Simulation summary

With DFT (LDA), we obtain for ScYN2 (space group P4/mmm) (on the lattice of ScInN2) an elastic stiffness c44 of 149.1 GPa.
Calculations on HfMoS4 (space group P-6m2) with rev-vdW-DF2 yield an elastic stiffness c44 of 9.10 GPa and a Poisson's ratio (Hill) of 0.294.
With SevenNet-l3i5 (machine-learned potential), we obtain for NbTeF2 (space group P4/mmm) an elastic stiffness c44 of 15.94 GPa, a Poisson's ratio (Hill) of 0.320, an isotropic aggregate VP of 5.301 km s⁻¹, a vt (polycrystal) of 2.730 km s⁻¹ and a Debye temperature derived from elastic moduli of 318.5 K.
With PET-OMAD-S (machine-learned potential), we obtain for PtAu (space group P4/mmm) an elastic stiffness c44 of 41.15 GPa.
Calculations on ScBi2SbS6 (space group R3m) with PET-OMAD-S+D3(BJ) (machine-learned potential) yield an elastic stiffness c44 of 27.19 GPa.
Calculations on zirconium silicon selenide (space group P4/nmm) (on the lattice of ZrSiTe) with MACE-MPA-0+D3(BJ) (machine-learned potential) yield an elastic stiffness c44 of 65.07 GPa and a Poisson's ratio (Hill) of 0.144.
Calculations on YScAlN3 (space group P3m1) with PET-MAD-S 1.6 (machine-learned potential) yield an elastic stiffness c44 of 129.1 GPa, a Poisson's ratio (Hill) of 0.235, an isotropic aggregate VP of 8.425 km s⁻¹, a vt (polycrystal) of 4.959 km s⁻¹ and a Debye temperature derived from elastic moduli of 727.7 K.
Calculations on Hg3S2Se (space group P3m1) with PW91 (remark: doubtful) yield an elastic stiffness c44 of 12.53 GPa, a Poisson's ratio (Hill) of 0.365, an isotropic aggregate VP of 3.025 km s⁻¹, a vt (polycrystal) of 1.395 km s⁻¹ and a Debye temperature derived from elastic moduli of 153.6 K.